With hybrid DFT (HSE06), we obtain for interstitial C near the interface of SiO2 on 4H-SiC(11-20) (0.7 Å into the amorphous SiO2 from interface 2, bonded to 1 C + 1 O at charge +2, bonded to 1 C + 1 O + 1 Si at charge -2) (remark: one site in one model; this method missed its lab check) an isotropic C-13 hyperfine coupling of the atom with the most spin at charge state -1 of 76.9 MHz.
Calculations on the In_Sn defect in rutile SnO2 (spin state with total moment 1 μB for defect charge 0 and 0 μB for defect charge -1) with HISS + one-dimensional multiphonon theory with HSE06 coupling (remark: near or past the s-wave limit, so it only shows fast capture; such values missed their lab check badly, and real capture can be far faster) yield a direct nonradiative multiphonon hole capture cross section at T = 300 K, initial charge state -1 of 1.5e-12 cm².
With ωB97M-V/SMD//B3LYP-D4 with 12 explicit outer waters, we obtain for [Ru(C2H3O2)2(H2O)4]⁺(aq) + C2H3O2⁻(aq) ⇌ [Ru(C2H3O2)3(H2O)3](aq) + H2O (ligand, in any protonation state: acetate) (remark: this method missed its lab check; the method's mean absolute error on like measurements is 2.5 log units) a log10 of the association constant at 25 °C of 1.8 and a standard Gibbs free energy of reaction at 25 °C of -10.3 kJ/mol.
Calculations on amorphous TaC with one added Li atom (seeded in the largest open-volume sites and relaxed, site-averaged) with DFT (r2SCAN) (remark: a learned potential made the glass) yield a net Bader charge on Li at the saddle point of the lowest-barrier jump of 0.82 e, a Bader volume of Li at the saddle point of the lowest-barrier hop of 2.8 Å3, a local moment on the Li atom at the top of the lowest migration barrier of 0 μB and a d_min(Li–X), X = any atom, at the lowest-energy-barrier saddle point of 1.97 Å.
Calculations on inward diffusion of H at the Rh(100) surface (the most weakly bound atom of an adsorbed layer of 15.5 H atoms/nm² (9 per cell), with the others left on the surface, from its most stable site up to 2.15 Å deep to that 2.15 to 4.3 Å deep, no tunneling) with RPBE + harmonic transition-state theory on rescaled rev-vdW-DF2 geometries and vibrations (remark: not checked against measurements) yield a log₁₀(k/s⁻¹) at 200 °C of 8.2, a log₁₀(k/s⁻¹) at 300 °C of 9.0 and a log₁₀(k/s⁻¹) at 400 °C of 9.5.
Calculations on the Zr_Hf defect in HfO2 (hafnium oxide) [Pca2_1, #29] (charge -1, spin 1/2, about C1 symmetry, nucleus: Hf with 7 O at 2.04 to 2.27 Å, 3.52 Å from the atom with the most spin) with DD-PBE0 on HSE06 geometries (remark: hardly checked against measurements for such a metal; the electron may be partly the host's own; the isotropic part lacks core polarization) yield an A_iso(¹⁷⁷Hf) of 15.7 MHz and a ¹⁷⁷Hf anisotropic hyperfine parameter b (A∥ = a + 2b) of 0.43 MHz.
Calculations on Co_2/SiO2(101) (α-cristobalite, 4.9 NH2 nm⁻²) (putative global minimum, unreacted with the surface) with HSE06+D3(BJ)//r2SCAN+rVV10 (remark: the same calculation in r2SCAN+rVV10 missed its lab check; may include a change of the surface itself; rests on an intact structure that is metastable against reacting with the surface; the surface is metastable, as it has a lower form) yield an energy released per atom when isolated adatoms aggregate into the cluster (positive if exothermic) of 0.48 eV, an energy to remove one atom from the cluster as an isolated adatom of 0.96 eV and an energy released per atom on forming the adsorbed cluster from free gas-phase atoms (positive if exothermic) of 1.39 eV.
Calculations on a Ga atom (bonded to 5 O at 1.89 to 2.01 Å) in Ga2O3 with an amorphous structure (defect-free, melt-quenched sample 5) with r2SCAN with semicore states (remark: such values missed their lab check; a learned potential made the glass) yield a NQCC C_Q for Ga-71 of 6.7 MHz.